| formula | symmetry | system | functional | remark | result |
|---|---|---|---|---|---|
| GeSi5 | P3m1 | - | PBE | - | cell parameter a 3.879 Å; c 19.24 Å |
| ordered Sn0.5Si0.5O2 | Cmmm | (010) slab, 9.8 Å film | PBE+D3(BJ) | - | ionization potential (IP) 6.86 eV |
| InAlZnO4 | R3m | (11-20) slab, 4.9 Å film | r2SCAN | - | surface energy γ 1.41 J m⁻² |
| Pt | - | neutral single vacancy, 27-atom cell | optB86b-vdW | - | density of electronic states g(E) within roughly 0.4 eV on either side of the Fermi level 1.420 states/eV per atom |
| ordered In0.5Ga0.5Se | P-3m1 | two-dimensional structure, 3 layers | PBE+D3(BJ) | doubtful | electron affinity 4.55 eV |
| Fe3CoNi4 | Pm | - | PBE | doubtful: it includes the strain energy of another functional's geometry | formation energy 0.01 eV atom⁻¹ |
| Hf2TaNbC4 | C2/m | Y on the Hf site (site 3 of 3), 12.5% Y | r2SCAN | - | density of electronic states g(E) within roughly 0.4 eV on either side of the Fermi level 0.270 states/eV per atom |
| α-As2Te3 | C2/m | sheet, 2 layers | r2SCAN+D3(BJ) | - | ⟨dNN⟩ 2.702 Å; thickness between the outermost atoms 13.52 Å; average layer spacing d_avg 7.281 Å |
| rock salt SrS | Fm-3m | (001) slab, 14.9 Å film | PBEsol | - | electron affinity 2.26 eV |
| SnGePI | Pmn2_1 | two-dimensional structure, 1 layer | LDA | - | calculated Eg (direct) 1.060 eV |
| TaS2 | R-3m | two-dimensional structure, 1 layer | optB88-vdW | doubtful: it includes the strain energy of another functional's geometry | energy of cleavage 0.39 J m⁻² |
| Cd3Hg2Zn2Te7 | R3m | - | PBE+D3 | doubtful: it includes the strain energy of another functional's geometry | formation energy -0.26 eV atom⁻¹ |
| Hf4C3N | Pm-3m | neutral Hf-site vacancy (next to 6 C), 32-atom cell, from the pure elements | revTPSS | doubtful: it includes the strain energy of another functional's geometry | formation enthalpy 8.70 eV |
| ScAl3O6 | P-3m1 | - | B3LYP | - | calculated largest Eg near the Fermi energy 6.324 eV; calculated electronic gap between occupied and empty levels 6.324 eV |
| Cu2GaAlO4 | C2/m | (010) surface, 4.4 Å film | MACE-MPA-0 (machine-learned potential) | - | surface energy γ 1.14 J m⁻² |
| TaSiC2 | P3m1 | P on the C site (next to 3 Si and 1 Ta), 25% P | PBEsol | - | cell parameter a 3.278 Å; c 11.74 Å; average distance from the impurity site to the 4 nearest atoms 2.280 Å; volumetric strain based on volume per atom 12.23 % |